DFT results

rev-vdW-DF2 gives an ordered monolayer of the thiol C10H5F17S (R-SH → RS* + H*, R = 1H,1H,2H,2H-perfluorodecyl, H* on a surface anion) on clean alpha-Al2O3 (0001) (Γ = 3.41 molecules nm⁻², 2/cell) (remark: not checked against measurements) a ΔE_rxn per molecule (vs uncoated surface + gas, negative if favourable) of -2.12 eV and a ΔE_rxn per unit area (vs uncoated surface + gas, negative if exothermic) of -7.2 eV/nm². r²SCAN+rVV10 on rev-vdW-DF2 geometries gives an ordered monolayer of the phosphonic acid C12H27O3P (R-PO(OH)2 → RPO3* + H2, R = dodecyl) on pristine (100) face of TiN (Γ = 3.74 molecules nm⁻², 1/cell) (remark: not checked against measurements) a ΔE_rxn per molecule (vs uncoated surface + gas, negative if favourable) of -3.99 eV and a substrate work function before coating of 2.80 eV. optB88-vdW on rev-vdW-DF2 geometries gives an ordered monolayer of the carboxylic acid C11H5F17O2 (R-COOH → RCOO* + H*, R = 1H,1H,2H,2H-perfluorodecyl, H* on a surface anion) on pristine (111) face of Cu2O (Γ = 3.23 molecules nm⁻², 1/cell) (remark: not checked against measurements; a non-stoichiometric surface may be more stable; includes a rearrangement of the surface) a ΔE_rxn per molecule (vs uncoated surface + gas, negative if favourable) of -2.80 eV. r²SCAN+rVV10 on rev-vdW-DF2 geometries gives an ordered monolayer of the carboxylic acid C12H24O2 (R-COOH → RCOO* + ½ H2, R = undecyl) on bare Co(0001) (3.81 molecules per nm², 1 per cell) (remark: not checked against measurements) a ΔE_rxn per molecule (vs uncoated surface + gas, negative if favourable) of -1.94 eV and a substrate work function before coating of 5.12 eV. r²SCAN+rVV10 on rev-vdW-DF2 geometries gives an ordered monolayer of the thiol C7H8S (R-SH → RS* + ½ H2, R = benzyl) on bare Ru(0001) (4.54 molecules per nm², 2 per cell) (remark: not checked against measurements) a ΔE_rxn per molecule (vs uncoated surface + gas, negative if favourable) of -2.65 eV and a substrate work function before coating of 5.16 eV. BEEF-vdW on rev-vdW-DF2 geometries predicts that an ordered monolayer of the silanetriol C6H3F5O3Si (O-H* + R-Si(OH)3 → O-Si(OH)2R* + H2O, R = pentafluorophenyl) on (101) surface of α-cristobalite SiO2 with a single-silanol density of 4.9 nm⁻² (Γ = 2.45 molecules nm⁻², 1/cell) (remark: not checked against measurements; the silanes aren't cross-linked) has a ΔE_rxn per molecule (vs uncoated surface + gas, negative if favourable) of -0.98 eV. r²SCAN+rVV10 on rev-vdW-DF2 geometries predicts that an ordered monolayer of the phosphonic acid C18H39O3P (R-PO(OH)2 → RPO3H* + H*, R = octadecyl, H* on a surface anion) on HfO2(001) (monoclinic, clean surface) (Γ = 3.79 molecules nm⁻², 1/cell) (remark: not checked against measurements) has a ΔE_rxn per molecule (vs uncoated surface + gas, negative if favourable) of -5.29 eV. BEEF-vdW on rev-vdW-DF2 geometries predicts that an ordered monolayer of the alkene C20H40 (Ge-H* + R-CH=CH2 → Ge-CH2CH2R*, R = octadecyl) on (2×1)-reconstructed Ge(100) surface with each dimer atom capped by a single H (Γ = 3.13 molecules nm⁻², 1/cell) (remark: not checked against measurements) has a ΔE_rxn per molecule (vs uncoated surface + gas, negative if favourable) of -2.22 eV. rev-vdW-DF2 predicts that an ordered monolayer of the carboxylic acid C7H6O2 (R-COOH → RCOO* + ½ H2, R = phenyl) on clean Mo(110) (Γ = 4.09 molecules nm⁻², 2/cell) (remark: not checked against measurements; a carboxylate has bent over, and binds through its carbon too) has a ΔE_rxn per molecule (vs uncoated surface + gas, negative if favourable) of -2.58 eV and a ΔE_rxn per unit area (vs uncoated surface + gas, negative if exothermic) of -10.5 eV/nm². BEEF-vdW on rev-vdW-DF2 geometries predicts that an ordered monolayer of the phosphonic acid C12H27O3P (R-PO(OH)2 → RPO3H* + ½ H2, R = dodecyl) on clean Cu(111) (Γ = 4.55 molecules nm⁻², 1/cell) (remark: not checked against measurements) has a ΔE_rxn per molecule (vs uncoated surface + gas, negative if favourable) of -1.45 eV and a substrate work function before coating of 4.98 eV. rev-vdW-DF2 gives an ordered monolayer of the sulfonic acid C8H18O3S (R-SO3H → RSO3* + H*, R = octyl, H* on a surface anion) on bare anatase TiO2(101) (2.58 molecules per nm², 1 per cell) (remark: not checked against measurements) a ΔE_rxn per molecule (vs uncoated surface + gas, negative if favourable) of -2.40 eV and a ΔE_rxn per unit area (vs uncoated surface + gas, negative if exothermic) of -6.2 eV/nm². BEEF-vdW on rev-vdW-DF2 geometries gives an ordered monolayer of the sulfonic acid C4H10O3S (R-SO3H → RSO3* + ½ H2, R = butyl) on bare W(110) (3.54 molecules per nm², 1 per cell) (remark: not checked against measurements) a ΔE_rxn per molecule (vs uncoated surface + gas, negative if favourable) of -2.21 eV and a substrate work function before coating of 5.06 eV. BEEF-vdW on rev-vdW-DF2 geometries predicts that an ordered monolayer of the thiol C4H10S (R-SH → RS* + ½ H2, R = butyl) on clean Ag(111) (Γ = 5.56 molecules nm⁻², 2/cell) (remark: not checked against measurements; without the metal adatoms that real thiolates bind) has a ΔE_rxn per molecule (vs uncoated surface + gas, negative if favourable) of -0.51 eV. optB88-vdW on rev-vdW-DF2 geometries gives an ordered monolayer of the carboxylic acid C13H10O2 (R-COOH → RCOO* + H*, R = biphenyl-4-yl, H* on a surface anion) on bare monoclinic WO3(001) (1.84 molecules per nm², 1 per cell) (remark: not checked against measurements; protons moved, so the layer isn't quite the equation's product) a ΔE_rxn per molecule (vs uncoated surface + gas, negative if favourable) of -2.01 eV. optB88-vdW on rev-vdW-DF2 geometries gives an ordered monolayer of the thiol C18H38S (R-SH → RS* + ½ H2, R = octadecyl) on clean Pt(111) (Γ = 4.28 molecules nm⁻², 2/cell) (remark: not checked against measurements) a ΔE_rxn per molecule (vs uncoated surface + gas, negative if favourable) of -3.53 eV. BEEF-vdW on rev-vdW-DF2 geometries gives an ordered monolayer of the thiol C8H18S (R-SH → RS* + H*, R = octyl, H* on a surface anion) on pristine (10-10) face of AlN (Γ = 4.32 molecules nm⁻², 2/cell) (remark: not checked against measurements) a ΔE_rxn per molecule (vs uncoated surface + gas, negative if favourable) of -3.27 eV. r²SCAN+rVV10 on rev-vdW-DF2 geometries gives an ordered monolayer of the thiol C18H38S (R-SH → RS* + H*, R = octadecyl, H* on a surface anion) on pristine (10-10) face of GaN (Γ = 2.43 molecules nm⁻², 2/cell) (remark: not checked against measurements) a ΔE_rxn per molecule (vs uncoated surface + gas, negative if favourable) of -4.32 eV.